First-principles data

[r2SCAN meta-GGA] NbVGaC (space group P63mc): interband contribution to ε2 at 3 eV = 19, interband contribution to ε2 at 5 eV = 14
[r2SCAN meta-GGA] tetragonal ScTi₂GaC (space group #123): interband contribution to ε2 at 0.5 eV = 4.5, interband contribution to ε2 at 0.75 eV = 8.0, interband contribution to ε2 at 1 eV = 10, interband contribution to ε2 at 1.25 eV = 12, interband contribution to ε2 at 1.5 eV = 13, interband contribution to ε2 at 2 eV = 22
[r2SCAN meta-GGA] orthorhombic CaSc₃S₄ (space group #65): interband contribution to ε2 at 0.5 eV = 36, interband contribution to ε2 at 0.75 eV = 9.7, interband contribution to ε2 at 1 eV = 3.8, interband contribution to ε2 at 1.25 eV = 2.4, interband contribution to ε2 at 1.5 eV = 1.8, interband contribution to ε2 at 2 eV = 1.4
[r2SCAN meta-GGA] Mg2Ag3Zn2 (space group C2/m): interband contribution to ε2 at 3 eV = 9.1, interband contribution to ε2 at 5 eV = 2.4